Relaxed structures from a DFT study of Ga on Hf's site near the interface of amorphous HfO2 on amorphous InGaZn4O7

They can include metastable forms and reference structures, such as a clean host or a free molecule. Learned potentials proposed many of the starting structures, and made any amorphous part.

A periodic cell (Ga12Hf39In11O157Zn44, charge -1), relaxed in r2SCAN:
263
Lattice="11 0 0 0 11 0 0 0 26.5684" pbc="T T T"
O 4.393 8.558 0.149
O 10.943 7.076 0.554
O 2.932 6.448 0.683
In 1.448 2.488 0.806
O 6.776 8.935 0.915
O 9.719 9.464 0.866
Zn 0.161 10.748 1.041
Zn 7.345 7.073 1.109
O 6.169 5.517 1.311
Zn 5.901 1.75 1.404
O 1.275 4.442 1.47
Zn 2.859 8.335 1.457
O 1.855 9.926 1.518
O 5.157 10.94 1.512
In 7.996 10.483 1.572
O 10.851 1.548 2.012
Zn 4.432 6.009 1.976
Zn 3.317 0.045 2.143
Zn 10.169 7.911 2.17
O 7.807 1.419 2.292
O 2.616 1.852 2.45
Zn 5.544 9.122 2.501
O 5.406 3.205 2.557
O 8.893 4.112 2.689
Zn 6.919 4.345 2.698
Ga 9.299 2.347 2.765
O 8.427 7.248 2.778
O 4.249 7.788 2.893
Zn 1.48 5.168 3.201
O 3.46 5.411 3.617
O 0.128 6.502 3.648
O 7.044 9.954 3.574
Zn 0.989 1.849 3.694
In 3.738 3.202 3.712
O 10.273 9.171 3.89
O 3.98 10.612 4.011
In 9.04 5.719 4.121
Zn 5.787 0.239 4.371
O 1.727 3.522 4.442
O 9.974 1.888 4.507
Zn 8.229 8.726 4.475
O 7.076 4.911 4.614
Ga 3.624 7.042 4.623
O 2.201 8.364 4.562
Zn 10.178 10.944 4.691
Ga 0.417 7.957 4.756
O 5.042 2.081 5.018
O 1.262 0.309 5.095
Ga 2.735 10.044 5.163
Zn 6.371 3.389 5.481
O 8.281 7.218 5.67
O 5.05 7.404 5.737
Zn 1.065 4.717 5.909
O 10.057 4.992 5.861
O 8.909 10.388 6.05
Zn 9.577 3.097 6.091
Zn 6.535 6.171 6.104
O 2.398 6.128 6.256
O 6.014 10.866 6.379
Ga 1.174 1.389 6.636
O 0.112 7.962 6.565
Zn 4.675 1.337 6.748
O 7.781 2.45 6.686
Zn 5.353 9.004 6.788
Ga 7.721 0.531 6.869
O 0.472 3.043 6.933
O 5.347 4.537 6.872
O 3.291 9.504 6.877
In 9.469 6.618 7.334
O 2.852 1.152 7.364
Zn 10.236 9.612 7.358
Zn 3.726 5.366 7.494
Zn 2.014 7.729 7.552
O 0.056 0.384 7.71
O 7.608 5.597 7.981
In 6.565 3.724 8.436
O 6.337 8.401 8.407
Ga 2.68 10.509 8.449
O 5.217 2.076 8.481
O 7.782 0.321 8.672
Zn 0.641 3.934 8.734
O 9.416 8.443 8.714
O 10.636 5.584 8.753
O 1.426 9.183 8.809
O 2.607 4.216 8.881
O 3.499 6.98 8.859
Zn 3.331 2.434 9.217
Zn 5.822 0.565 9.48
Ga 0.241 0.972 9.463
O 4.227 10.317 9.537
Zn 4.662 8.408 9.576
In 6.747 6.516 9.654
O 2.065 0.856 9.805
In 7.748 9.403 9.777
O 10.723 2.652 9.87
O 5.339 4.946 10.004
In 10.941 9.017 10.33
Zn 8.337 1.44 10.391
O 7.372 3.194 10.403
In 3.291 5.568 10.454
Ga 10.274 5.972 10.494
O 10.111 10.961 10.453
O 8.426 6.167 10.925
O 6.948 0.091 10.97
O 0.589 7.158 10.995
O 6.099 8.014 10.966
O 4.05 2.236 11.075
Zn 5.588 3.459 11.408
O 9 8.855 11.43
In 3.389 0.11 11.468
Zn 8.415 4.322 11.683
Zn 10.778 2.666 11.845
O 10.422 4.605 11.757
O 1.691 9.86 11.865
O 2.276 4.676 12.099
O 3.763 6.968 12.051
Zn 2.115 8.004 12.095
O 9.062 1.745 12.281
Zn 9.187 10.628 12.329
O 4.806 9.92 12.439
Zn 2.72 2.754 12.468
Zn 8.235 7.513 12.579
Ga 5.122 8.115 12.718
Zn 6.306 0.069 12.802
O 0.997 1.889 13.143
Zn 0.561 5.532 13.07
O 5.151 4.242 13.161
O 3.665 1.02 13.464
Zn 1.118 10.9 13.525
O 8.149 4.241 13.62
Zn 3.485 5.268 13.607
O 6.471 1.848 13.678
O 1.352 7.234 13.685
O 6.564 7.362 13.692
O 7.717 10.17 13.7
Ga 8.238 2.388 13.842
O 10.385 10.066 13.811
O 9.505 6.718 13.87
Zn 6.442 5.256 14.114
Zn 10.688 8.203 14.256
O 2.97 3.308 14.43
O 4.188 8.435 14.438
Zn 4.003 10.398 14.616
Hf 4.796 2.342 14.702
O 10.971 4.405 14.697
O 9.317 1.651 15.14
Hf 1.142 2.848 15.106
O 2.05 10.066 15.06
Hf 2.489 7.837 15.349
Hf 8.871 10.508 15.278
Hf 9.273 5.34 15.36
O 3.112 5.925 15.424
Ga 6.803 7.825 15.618
O 7.257 6.003 15.748
O 8.522 8.517 15.929
O 4.811 0.749 15.997
O 5.199 3.831 15.999
O 0.568 7.896 16.067
O 0.781 1.328 16.275
O 8.22 3.83 16.259
O 7.587 0.478 16.521
O 10.337 10.084 16.572
O 5.883 8.933 16.796
O 1.939 3.557 16.863
Hf 1.332 10.403 17
Hf 3.511 4.841 17.146
O 5.215 6.297 17.147
Hf 8.811 2.119 17.219
O 9.762 6.105 17.163
O 2.879 8.748 17.174
Hf 6.614 4.682 17.432
Hf 10.064 8.123 17.368
Hf 5.906 0.034 17.613
O 10.275 3.536 18.051
Hf 4.488 7.869 18.103
O 2.145 0.675 18.288
O 7.276 2.794 18.318
O 10.128 1.018 18.363
Hf 0.984 2.282 18.385
O 4.886 4.127 18.512
O 2.966 6.251 18.474
O 0.324 9.342 18.615
O 7.67 5.795 18.806
O 8.717 8.618 18.877
O 4.828 9.803 18.858
O 7.469 0.197 19.006
O 5.111 1.41 19.167
Hf 9.583 5.114 19.204
O 2.279 3.717 19.348
O 0.302 6.781 19.409
Hf 9.337 10.565 19.572
O 5.594 7.384 19.813
Hf 4.157 3.131 20.089
Hf 1.822 5.573 20.185
Hf 7.191 1.921 20.305
Hf 7.639 7.622 20.274
O 8.651 3.577 20.367
Hf 1.023 8.651 20.371
O 0.621 1.91 20.464
O 2.391 10.181 20.545
Hf 4.34 10.86 20.476
O 10.921 4.614 20.762
O 2.658 7.485 20.834
O 8.952 1.052 20.868
O 8.969 6.36 20.965
O 10.861 10.249 21.037
O 5.88 3.329 21.109
O 3.351 1.539 21.173
O 3.603 4.947 21.242
O 8.335 9.444 21.276
O 6.127 0.437 21.399
Hf 10.04 2.67 21.52
Hf 4.675 7.265 21.658
Hf 1.573 0.631 21.778
O 4.698 9.352 21.837
O 10.945 7.896 22.076
O 6.695 7.912 22.153
O 1.382 5.808 22.379
Hf 10.194 5.828 22.508
O 5.78 5.804 22.644
O 7.824 2.443 22.677
Hf 6.562 9.968 22.687
Hf 9.876 9.787 22.836
O 10.839 1.071 22.916
O 1.739 3.159 22.909
Hf 6.534 3.977 22.976
O 1.605 9.651 22.996
O 10.3 3.842 23.195
Hf 2.953 4.579 23.177
O 3.61 7.199 23.394
Hf 1.583 7.636 23.412
O 8.29 5.402 23.477
O 4.629 3.392 23.627
O 8.263 10.789 23.554
O 2.348 0.915 23.761
O 8.851 8.164 23.761
Hf 7.101 7.006 24.083
O 5.714 0.516 24.221
Hf 0.536 2.39 24.444
O 10.987 6.664 24.493
O 6.049 8.82 24.502
Hf 7.759 1.43 24.629
O 10.749 9.64 24.744
Hf 4.051 1.793 24.837
Zn 9.139 4.048 24.901
O 2.487 5.592 24.895
O 7.173 3.495 24.985
Hf 1.817 10.361 24.977
O 9.546 2.011 25.095
O 5.597 6.045 25.258
O 2.147 8.345 25.255
O 2.391 2.85 25.537
Hf 3.912 7.097 25.489
Hf 9.852 8.041 25.63
O 10.992 4.035 25.738
O 3.649 10.946 25.753
O 8.178 6.968 25.912
O 0.822 0.826 26.045
Hf 5.555 10.12 26.053
O 7.267 0.344 26.313
Zn 5.895 4.335 26.269
O 5.074 2.544 26.369
Hf 1.078 5.604 26.391

A periodic cell (Ga12Hf39In11O157Zn44, charge +1), relaxed in r2SCAN:
263
Lattice="11 0 0 0 11 0 0 0 26.5684" pbc="T T T"
O 4.394 8.584 0.146
O 10.943 7.092 0.54
O 2.951 6.458 0.67
In 1.456 2.497 0.847
O 6.775 8.957 0.928
O 9.724 9.475 0.865
Zn 7.343 7.097 1.112
Zn 0.16 10.764 1.063
O 6.177 5.536 1.302
Zn 5.896 1.783 1.438
O 1.279 4.46 1.487
Zn 2.869 8.349 1.459
O 1.872 9.948 1.479
O 5.166 10.968 1.516
In 8.001 10.501 1.58
O 10.853 1.557 2.029
Zn 4.435 6.009 1.978
Zn 3.324 0.054 2.16
Zn 10.176 7.914 2.172
O 7.801 1.438 2.291
O 2.622 1.855 2.48
Zn 5.545 9.146 2.521
O 5.393 3.245 2.57
O 8.898 4.123 2.685
Zn 6.923 4.364 2.695
Ga 9.296 2.357 2.773
O 8.43 7.256 2.784
O 4.253 7.799 2.886
Zn 1.479 5.184 3.221
O 3.457 5.428 3.628
O 7.056 9.967 3.585
Zn 0.984 1.852 3.718
In 3.736 3.215 3.738
O 0.123 6.524 3.652
O 10.261 9.188 3.911
O 4.004 10.591 4.015
In 9.051 5.714 4.123
Zn 5.801 0.246 4.395
Zn 8.217 8.688 4.435
O 9.961 1.892 4.518
O 1.723 3.533 4.451
O 7.087 4.906 4.618
Ga 3.634 7.064 4.61
O 2.2 8.369 4.582
Zn 10.147 10.953 4.719
Ga 0.41 7.974 4.77
O 5.044 2.081 5.037
O 1.282 0.317 5.1
Ga 2.748 10.048 5.172
Zn 6.374 3.39 5.484
O 8.278 7.217 5.677
O 5.05 7.413 5.741
Zn 1.062 4.713 5.918
O 10.059 4.987 5.871
Zn 9.576 3.091 6.101
Zn 6.533 6.172 6.086
O 8.916 10.43 6.123
O 2.385 6.121 6.288
O 6.022 10.871 6.404
Ga 1.202 1.382 6.641
O 0.101 7.967 6.581
O 7.779 2.462 6.739
Zn 4.689 1.336 6.774
Zn 5.368 9.012 6.779
Ga 7.707 0.545 6.935
O 0.47 3.022 6.934
O 5.367 4.546 6.886
O 3.298 9.522 6.896
In 9.476 6.606 7.328
O 2.87 1.171 7.412
Zn 10.216 9.599 7.375
Zn 3.726 5.342 7.484
Zn 2.01 7.704 7.555
O 0.143 0.321 7.724
O 7.638 5.578 8.002
In 6.596 3.708 8.43
O 6.352 8.406 8.413
O 5.251 2.069 8.507
Ga 2.671 10.499 8.468
Zn 0.659 3.931 8.712
O 10.686 5.605 8.748
O 7.735 0.329 8.751
O 9.427 8.432 8.772
O 2.619 4.193 8.892
O 3.521 6.954 8.872
O 1.487 9.115 8.868
Zn 3.34 2.406 9.21
Ga 0.251 0.977 9.448
Zn 4.647 8.412 9.533
Zn 5.771 0.579 9.594
In 6.732 6.518 9.625
O 4.211 10.307 9.595
O 2.055 0.827 9.845
O 10.678 2.65 9.813
In 7.745 9.4 9.806
O 5.352 4.94 10.044
In 10.969 8.986 10.334
Zn 8.277 1.444 10.403
O 7.376 3.201 10.444
In 3.309 5.554 10.449
O 10.12 10.935 10.403
Ga 10.266 5.958 10.472
O 8.428 6.196 10.907
O 6.053 8 10.947
O 6.928 0.049 11.079
O 4.089 2.162 11.054
O 0.535 7.133 11.11
Zn 5.576 3.427 11.398
In 3.325 0.031 11.512
O 8.954 8.924 11.52
Zn 8.37 4.372 11.695
Zn 10.768 2.687 11.763
O 10.375 4.604 11.762
O 1.587 9.822 11.919
O 2.28 4.628 12.062
O 3.722 6.894 12.162
Zn 2.097 7.996 12.177
Zn 9.385 10.714 12.229
O 9.06 1.708 12.299
Zn 2.742 2.703 12.386
Zn 8.293 7.454 12.559
O 4.686 9.767 12.564
Ga 5.167 7.973 12.676
Zn 6.296 10.896 12.879
O 1.014 1.865 12.957
Zn 0.643 5.508 12.98
O 5.147 4.101 13.205
O 3.707 0.967 13.455
Zn 3.474 5.17 13.613
O 6.63 7.125 13.574
O 8.102 4.275 13.661
Zn 1.063 10.892 13.66
O 6.521 1.715 13.75
Ga 8.222 2.4 13.832
O 1.361 7.171 13.774
O 9.497 6.717 13.949
O 10.206 10.062 13.851
Zn 6.351 5.24 14.152
O 7.116 9.788 14.24
Zn 10.719 8.194 14.3
O 2.949 3.232 14.389
O 0.015 4.345 14.627
Zn 4.07 10.294 14.597
Hf 4.793 2.264 14.688
O 4.52 8.253 14.711
O 2.18 9.753 14.88
Hf 1.143 2.69 14.976
O 9.32 1.738 15.163
Hf 9.408 5.244 15.283
Ga 6.523 8.263 15.319
Hf 8.736 10.444 15.319
O 3.085 5.78 15.447
Hf 2.559 7.74 15.409
O 0.957 0.861 15.581
O 4.794 0.694 16.006
O 6.374 6.312 16.033
O 8.428 8.456 15.951
O 5.094 3.753 16.067
O 0.611 8.03 16.136
O 8.081 3.997 16.24
O 7.57 0.553 16.553
O 10.189 10.09 16.604
O 1.827 3.294 16.802
Hf 1.264 10.268 16.846
O 5.301 6.291 17.04
O 5.873 9.02 16.952
Hf 3.381 4.606 17.122
O 9.751 6.1 17.068
Hf 8.78 2.187 17.173
O 2.873 8.763 17.198
Hf 9.953 8.106 17.344
Hf 6.573 4.584 17.57
Hf 5.875 0.061 17.66
O 10.258 3.581 17.951
O 1.887 0.685 18.073
Hf 4.497 7.988 18.143
O 10.079 1.095 18.295
O 7.235 2.775 18.322
O 3.076 6.219 18.313
Hf 0.88 2.297 18.517
O 4.836 4.152 18.546
O 0.23 9.374 18.616
O 7.667 5.761 18.79
O 8.688 8.618 18.871
O 4.713 9.856 18.916
O 7.44 0.177 19.046
O 5.071 1.432 19.202
O 2.295 3.775 19.222
Hf 9.592 5.13 19.2
O 0.319 6.787 19.346
Hf 9.342 10.564 19.547
O 5.62 7.415 19.793
Hf 4.145 3.164 20.149
Hf 1.85 5.635 20.117
Hf 7.198 1.908 20.345
O 8.683 3.581 20.307
Hf 7.649 7.665 20.311
Hf 1.03 8.709 20.327
O 0.622 1.948 20.507
O 2.371 10.252 20.516
Hf 4.327 10.913 20.545
O 2.728 7.53 20.643
O 10.951 4.623 20.728
O 8.98 1.063 20.842
O 8.99 6.377 20.935
O 10.87 10.294 21.036
O 5.897 3.364 21.093
O 3.317 1.588 21.208
O 3.582 4.955 21.208
O 8.362 9.461 21.254
O 6.124 0.479 21.444
Hf 10.005 2.704 21.561
Hf 4.672 7.322 21.649
Hf 1.556 0.636 21.839
O 4.68 9.393 21.871
O 10.961 7.953 22.047
O 6.686 7.963 22.16
O 1.402 5.894 22.317
Hf 10.217 5.867 22.491
O 7.858 2.502 22.62
O 5.763 5.838 22.601
Hf 6.541 10.009 22.748
Hf 9.863 9.827 22.828
O 10.826 1.112 22.93
O 1.737 3.233 22.96
Hf 6.54 4.027 22.966
O 1.654 9.7 23.002
O 10.298 3.905 23.192
Hf 2.957 4.652 23.17
O 8.277 5.45 23.445
O 3.576 7.221 23.355
Hf 1.55 7.688 23.439
O 8.259 10.848 23.533
O 4.625 3.437 23.618
O 2.329 0.97 23.791
O 8.831 8.224 23.762
Hf 7.101 7.039 24.089
O 5.718 0.54 24.224
Hf 0.547 2.428 24.477
O 10.96 6.696 24.46
O 6.03 8.845 24.514
Hf 7.757 1.464 24.652
O 10.772 9.644 24.716
Hf 4.052 1.852 24.857
Zn 9.144 4.097 24.896
O 2.462 5.643 24.881
O 7.182 3.53 24.952
Hf 1.832 10.4 25.013
O 9.544 2.056 25.087
O 5.588 6.064 25.229
O 2.153 8.378 25.266
Hf 3.909 7.132 25.48
O 2.403 2.881 25.59
Hf 9.847 8.072 25.632
O 10.991 4.07 25.737
O 3.659 10.994 25.76
O 8.174 6.992 25.905
O 0.81 0.855 26.057
Hf 5.554 10.152 26.078
O 7.297 0.348 26.3
Zn 5.911 4.369 26.262
O 5.121 2.566 26.366
Hf 1.089 5.616 26.415

A periodic cell (Ga12Hf39In11O157Zn44, charge +1), relaxed in r2SCAN:
263
Lattice="11 0 0 0 11 0 0 0 26.5684" pbc="T T T"
O 4.391 8.497 0.112
O 2.897 6.393 0.635
O 10.914 7.061 0.59
In 1.433 2.541 0.699
O 9.691 9.461 0.914
O 6.723 8.918 0.969
Zn 0.103 10.788 1.025
Zn 7.298 7.064 1.152
O 6.133 5.495 1.302
O 1.847 9.928 1.263
Zn 5.843 1.73 1.393
O 1.245 4.447 1.41
Zn 2.838 8.317 1.416
O 5.126 10.919 1.486
In 7.947 10.469 1.601
O 10.818 1.571 1.948
Zn 4.4 5.991 1.975
Zn 3.268 0.04 2.058
Zn 10.14 7.907 2.219
O 7.766 1.423 2.251
O 2.581 1.854 2.341
O 5.373 3.186 2.54
Zn 5.479 9.131 2.563
Ga 9.261 2.341 2.733
O 8.857 4.108 2.676
Zn 6.884 4.322 2.703
O 8.39 7.244 2.801
O 4.171 7.774 2.867
Zn 1.448 5.156 3.157
Zn 0.954 1.829 3.619
O 3.426 5.382 3.585
O 7 9.958 3.604
In 3.7 3.171 3.683
O 0.102 6.493 3.656
O 10.239 9.16 3.927
O 3.942 10.597 3.94
In 9.001 5.702 4.122
Zn 5.733 0.23 4.411
O 1.685 3.491 4.378
O 9.935 1.869 4.47
Zn 8.184 8.721 4.497
O 7.037 4.893 4.615
Ga 3.555 7.007 4.63
O 2.161 8.373 4.564
Zn 10.14 10.941 4.711
Ga 0.388 7.942 4.783
O 5.001 2.068 5.024
O 1.257 0.322 5.051
Ga 2.724 10.049 5.141
Zn 6.343 3.369 5.495
O 8.241 7.213 5.69
O 5.007 7.402 5.724
Zn 1.018 4.692 5.84
O 10.012 4.969 5.853
Zn 9.541 3.065 6.065
O 2.358 6.1 6.15
Zn 6.485 6.162 6.085
O 8.879 10.392 6.088
O 5.974 10.845 6.418
Ga 1.182 1.388 6.592
O 0.083 7.96 6.6
O 7.752 2.432 6.701
Zn 4.681 1.358 6.788
Ga 7.675 0.519 6.907
O 0.451 3.029 6.893
O 5.316 4.513 6.884
Zn 5.288 8.966 6.857
O 3.267 9.539 6.871
In 9.435 6.593 7.329
O 2.847 1.185 7.366
Zn 3.677 5.36 7.422
Zn 10.185 9.613 7.382
Zn 1.96 7.735 7.527
O 0.093 0.361 7.686
O 7.567 5.617 7.994
O 5.228 2.07 8.539
In 6.532 3.755 8.468
Ga 2.683 10.55 8.453
O 6.175 8.419 8.573
O 7.739 0.309 8.723
Zn 0.624 3.929 8.674
O 10.668 5.604 8.71
O 3.414 6.928 8.694
O 9.387 8.456 8.782
O 1.475 9.194 8.85
O 2.575 4.216 8.9
Zn 3.336 2.456 9.227
Ga 0.267 1.008 9.413
Zn 5.835 0.532 9.536
Zn 4.435 8.371 9.632
O 4.215 10.338 9.595
In 6.734 6.582 9.661
O 2.075 0.899 9.816
O 10.671 2.667 9.828
In 7.782 9.421 9.905
O 5.323 5.032 10.068
In 10.981 9.021 10.32
Zn 8.324 1.49 10.383
O 7.358 3.237 10.448
In 3.235 5.64 10.397
O 10.15 10.99 10.403
Ga 10.335 5.987 10.452
O 8.502 6.186 10.86
O 0.667 7.149 10.964
O 7.016 0.114 11.072
O 4.038 2.312 11.101
O 6.521 8.048 11.171
Zn 5.562 3.539 11.441
O 3.839 7.502 11.415
In 3.424 0.153 11.495
O 9.156 8.973 11.591
Zn 8.445 4.387 11.66
O 10.486 4.63 11.737
Zn 10.792 2.696 11.789
O 1.682 9.948 11.928
Zn 2.119 8.071 12.128
O 2.442 4.867 12.219
O 9.093 1.739 12.304
Zn 9.496 10.772 12.284
Zn 2.731 2.82 12.472
Zn 8.165 7.524 12.461
Ga 5.183 8.166 12.63
O 4.89 10.004 12.555
Zn 6.519 10.974 12.925
Zn 0.63 5.557 13.034
O 0.993 1.939 13.11
O 5.191 4.211 13.28
O 3.654 1.068 13.466
O 8.164 4.275 13.602
Zn 1.178 10.959 13.57
O 1.254 7.303 13.692
O 6.505 7.305 13.704
O 6.547 1.772 13.787
Ga 8.269 2.433 13.849
Zn 3.517 5.11 13.904
O 9.414 6.788 13.868
O 10.346 10.213 13.971
Zn 6.453 5.351 14.154
O 4.024 8.275 14.204
O 7.403 9.811 14.226
Zn 10.566 8.267 14.269
O 2.941 3.271 14.459
Zn 4.061 10.352 14.505
O 10.959 4.424 14.639
Hf 4.815 2.303 14.724
O 2.146 10.102 15.042
Hf 1.092 2.838 15.082
O 9.345 1.673 15.151
Hf 9.252 5.366 15.283
Hf 2.457 7.836 15.301
Hf 8.83 10.514 15.368
Ga 7.03 8.036 15.479
O 2.979 5.924 15.574
O 7.324 6.128 15.799
O 4.814 0.679 15.971
O 5.132 3.77 16.092
O 0.514 8.33 16.085
O 8.82 8.554 16.088
O 8.166 3.849 16.218
O 0.873 1.284 16.276
O 7.571 0.549 16.558
O 1.868 3.6 16.811
O 5.979 8.916 16.779
Hf 1.469 10.346 16.995
O 9.938 5.933 17.134
O 5.166 6.231 17.134
O 2.983 8.733 17.09
O 10.192 10.504 17.103
Hf 8.743 2.194 17.178
Hf 3.48 4.817 17.317
Hf 6.598 4.736 17.43
Hf 5.881 0.027 17.609
Hf 10.284 7.859 17.611
Hf 4.57 7.867 18.047
O 10.14 0.628 18.068
O 10.257 3.238 18.107
O 2.303 0.621 18.248
Hf 1.155 2.258 18.301
O 7.319 2.863 18.38
O 4.96 4.191 18.611
O 2.977 6.312 18.597
O 0.613 9.187 18.578
O 7.73 5.811 18.811
O 4.829 9.788 18.845
O 8.825 8.481 18.927
O 7.448 0.166 19.025
O 5.132 1.41 19.158
O 2.432 3.73 19.17
Hf 9.62 4.997 19.242
O 0.226 6.731 19.334
Hf 9.191 10.431 19.673
O 5.607 7.354 19.808
Hf 4.214 3.106 20.128
Hf 1.831 5.514 20.232
O 0.693 1.756 20.29
Hf 7.657 7.477 20.274
Hf 7.234 1.94 20.37
O 8.719 3.599 20.449
Hf 1.076 8.656 20.431
O 0.118 4.402 20.501
Hf 4.379 10.853 20.474
O 2.435 10.146 20.618
O 9.069 1.131 20.713
O 9.014 6.25 21.019
O 10.836 10.177 21.004
O 5.924 3.366 21.103
O 2.589 7.396 21.052
O 3.39 1.515 21.188
O 3.455 4.747 21.35
O 8.309 9.413 21.261
O 6.165 0.413 21.383
Hf 10.246 2.697 21.446
Hf 4.698 7.239 21.681
Hf 1.592 0.623 21.797
O 4.753 9.321 21.794
O 10.972 7.817 22.075
O 6.734 7.85 22.163
O 1.258 5.65 22.426
O 1.453 2.879 22.633
O 5.765 5.764 22.604
O 7.678 2.336 22.666
Hf 6.591 9.912 22.66
Hf 10.047 5.949 22.757
O 10.778 0.972 22.865
Hf 9.989 9.7 22.885
Hf 6.465 3.93 23.032
O 1.438 9.586 23.035
O 10.206 3.873 23.142
Hf 2.695 4.265 23.242
O 3.719 7.367 23.443
Hf 1.672 7.511 23.371
O 4.541 3.31 23.554
O 8.2 5.331 23.613
O 8.301 10.67 23.551
O 8.975 7.951 23.692
O 2.37 0.796 23.756
Hf 7.062 6.984 24.121
O 5.707 0.487 24.192
Hf 0.412 2.288 24.409
O 6.134 8.824 24.499
Hf 7.722 1.333 24.58
O -0.001 6.65 24.575
Hf 4.058 1.695 24.793
O 2.438 5.635 24.764
O 10.68 9.679 24.85
Zn 9.079 3.961 24.935
O 7.101 3.373 25.019
Hf 1.802 10.28 25.036
O 9.503 1.962 25.088
O 2.338 2.965 25.185
O 5.593 5.966 25.234
O 2.104 8.273 25.249
Hf 3.914 7.033 25.481
O 10.976 4.002 25.697
Hf 9.839 8.041 25.706
O 3.651 10.892 25.747
O 8.131 7.044 25.94
O 0.853 0.885 26.015
Hf 5.553 10.069 26.076
O 7.252 0.29 26.292
Zn 5.846 4.267 26.306
Hf 1.051 5.632 26.338
O 4.914 2.523 26.379
